Simulation summary

Formula  Symmetry  Case  Functional  Remark  Result
La3SnO2  I4/mmm  neutral interstitial C (C_i), 30-atom cell  r2SCAN  -  largest displacement of a host atom 0.419 Å
(001)-oriented Cs2PdH2 surface  Pnnm  10.8 Å film  HISS+SOC  -  ionisation energy 3.3 eV
(110)-oriented ScIrCoSn surface  F-43m  6.7 Å film  HSE06  doubtful: it includes the strain energy of another functional's geometry  surface energy 1.6 J m⁻²
Y2Ni2Te  P-6m2  -  HSE06  -  calculated VBM–CBM gap 0.0 eV
Ti2In3  P4/m  Ti-site vanadium, 1 in 12  r2SCAN  -  a-axis lattice constant 6.766 Å; cell length c 4.311 Å; avg. dopant–NN distance (12 neighbors) 3.023 Å; ΔV_atom/V_atom -0.006 %
MgRh3In2  P4/mmm  -  PBEsol  -  average DOS within approximately ±0.4 eV of the Fermi level 0.289 states/eV per atom
Pu4S3OF4  I-42m  -  PBEsol  doubtful  average DOS within approximately ±0.4 eV of the Fermi level 1.698 states/eV per atom; spin polarisation near the Fermi level 100 %
SrNiS3  P6_3/mmc  -  PBEsol  -  E_form -0.9 eV atom⁻¹
Sc2In3GaN6  C2/m  -  r2SCAN  -  E_form -0.7 eV atom⁻¹
Ca2AuGa  P4/mmm  neutral Au on the Ca site (AuCa), 32-atom cell  HSE06  -  average DOS within approximately ±0.4 eV of the Fermi level 0.428 states/eV per atom
(110)-oriented Sc5Al3 surface  P4/mmm  11.0 Å film  HSE06  -  calculated VBM–CBM gap 0.0 eV
Au2Ga5  C2/c  -  r2SCAN  -  lowest Γ-point phonon frequency excluding acoustic modes (imaginary reported as negative) -28.99 cm-1
Ti6Ag5Au3  Amm2  -  PBEsol  -  average DOS within approximately ±0.4 eV of the Fermi level 0.652 states/eV per atom; spin polarisation near the Fermi level 8.43 %; maximum local spin moment 0.353 μB; formation energy referenced to the I4/mmm phases of Ti3Au4 and Ti3Ag4 -11.04 meV/atom
TiRu4Si3  Pmmm  -  r2SCAN  -  bulk modulus B0 268 GPa
Hg5SeTe4  Cm  Hg-site Au (AuHg) (site 5 of 5), 1 in 15  PBEsol  -  energy of substitution 0.5 eV
CaSn2O3  Pnma  N substituting for O (site 2 of 2), 8.33% N  GW (G0W0 from r2SCAN)  -  calculated largest energy gap near the Fermi level 0.997 eV; calculated energy gap between occupied and unoccupied states 0.838 eV